Computed values

diamond cubic elemental silicon in #227, Sc_i, charge state +1, S = 1, approximately C_3v symmetry by DFT-HSE06 (remark: the ground state is unsure) => sum of Sc atomic spin populations 0.56 electrons, sum of Si atomic spin populations 1.44 electrons